Compound  Space group  System  Method  Remark  Result
hexagonal TaNiSi  P-62m  (10-10)-oriented surface, film thickness 21.2 Å  HSE06  -  work function 3.76 eV
cubic Hf3SiO8  P-43m  Bi_{Si} center, substitution level 1/4  HLE17  -  net spin moment of the cell 0.998 μB; largest spin moment on one atom 0.196 μB
rhombohedral Sc2PBi  R-3m  (11-20)-oriented surface, film thickness 3.8 Å  HISS  -  calculated smallest direct gap 1.551 eV
orthorhombic MgZn2S2Se  Imm2  (100)-oriented surface, film thickness 7.8 Å  rev-vdW-DF2  doubtful: it includes the strain energy of another functional's geometry  surface energy 0.55 J/m2
orthorhombic MgCuSnS4  Imma  neutral S_{Cu} center, supercell size: 28 atoms, reference: pure elements  r2SCAN  doubtful: the cell, or its vacuum, may be too small for this result  formation energy 1.70 eV
orthorhombic MgZr2N3  Pnma  (001)-oriented surface, film thickness 14.3 Å  HSE06  -  work function 2.33 eV
fergusonite LaNbO4  C2/c  In_{Nb} center, substitution level 1/4  HSE06  -  lattice constant a 7.404 Å; lattice constant b 11.61 Å; lattice constant c 5.276 Å; mean distance from the doped site to its 4 nearest neighbours 2.089 Å; change in volume per atom 1.724 %
HfGe2BiO8  I-4m2  (100) surface, 3.4 Å film  r2SCAN  -  surface energy 0.88 J/m2
tetragonal Hf2Si  I4/mcm  Ni_{Hf} center, x_Ni = 25%  SCAN  -  density of states within about 0.4 eV of the Fermi level 0.660 states/eV per atom
α-SrGeP2O8  -  neutral P_{i} center, supercell of 48 atoms  PBEsol  -  net spin moment of the cell 1 μB; largest spin moment on one atom 0.160 μB
Pt9Zn2In  P4/mmm  -  r2SCAN  -  density of states within about 0.4 eV of the Fermi level 0.730 states/eV per atom
triclinic Sc5Ir3  P-1  neutral H_{i} center, supercell of 32 atoms  HSE06  -  density of states within about 0.4 eV of the Fermi level 0.489 states/eV per atom
Cd2SSe  P3m1  (11-20) surface, 4.2 Å film  r2SCAN  -  surface energy 0.32 J/m2
rhombohedral In3Se4  R-3m, #166  Er on the In site (6-fold site), 1 out of 12  SevenNet-l3i5 (machine-learned potential)  doubtful: it includes the strain energy of another functional's geometry  substitution energy -3.18 eV
CoNi3Mn4  Im-3m  -  PBEsol  -  density of states within about 0.4 eV of the Fermi level 0.734 states/eV per atom; spin polarisation near the Fermi level -2.53 %; largest spin moment on one atom 3.366 μB
LaCr4Al8  C2/m  Si substituting for Al (14-fold site), 1 in 16  PBEsol  -  substitution energy -0.31 eV
tetragonal Fe5AlSi4  P4/mmm  (110)-oriented surface, film thickness 7.8 Å  HSE12s  -  work function 4.73 eV
cubic K2Pb2O3  I2_13  Bi_{Pb} center, substitution level 1/8  PBEsol  doubtful  net spin moment of the cell 0.481 μB; largest spin moment on one atom 0.028 μB
rhombohedral Mg4NiCu2  R-3m  -  PBEsol  -  bulk modulus 66 GPa
ZrPtIn5  P4/mmm  -  PBEsol  -  density of states within about 0.4 eV of the Fermi level 0.460 states/eV per atom
NiAs-type TiS  -  Sn_{Ti} center, substitution level 1/18  MS-PBEl  doubtful: it includes the strain energy of another functional's geometry  substitution energy 4.81 eV
orthorhombic YFeAl4  Pmma  (001)-oriented surface, film thickness 13.3 Å  r2SCAN  -  calculated band gap 0.00 eV
InAl3As4  P3m1  -  DD-r2SCANH  -  calculated widest gap near the Fermi level 1.996 eV; calculated gap between filled and empty levels 1.996 eV
monoclinic Sc2Ga3AlN6  C2/m  C_{N} center (next to 2 Al, 1 Ga and 3 Sc), substitution level 1/18  PBEsol  -  substitution energy 3.92 eV
HfAgZn  -  (100) film, about 8 Å thick (on the ordered crystal's own axes), with Cu for the outermost Ag  PBEsol  -  mean distance to the nearest neighbour 2.674 Å; height between the outermost atoms 6.542 Å; distance from a replaced site to the nearest atom of the rest of the film 2.409 Å
monoclinic GaAl3P2Sb2  Cm  (010)-oriented surface, film thickness 8.2 Å  TM  -  ionization potential 5.24 eV
VSe2  P-6m2  sheet, 4 layers  r2SCAN+D3(BJ)  -  ionization potential 5.50 eV
tetragonal Co3Si  I4/mcm  (101)-oriented surface, film thickness 6.0 Å  r2SCAN  -  magnetic moment 1.03 μB/atom
hexagonal Co3Al  P-6m2  (11-20)-oriented surface, film thickness 3.8 Å  WC  doubtful: it includes the strain energy of another functional's geometry  surface energy 2.92 J/m2
MgIn2GeO6  R3  neutral O vacancy (site 1 of 2), 40-atom cell, from the pure elements  PBEsol  -  formation energy 4.33 eV
CsAgCl2  P4/nmm  (100) surface, 12.4 Å film  r2SCAN+D4  -  electron affinity 2.63 eV
MgLa2Cu4Si3  P-4m2  -  LDA  -  density of states within about 0.4 eV of the Fermi level 0.432 states/eV per atom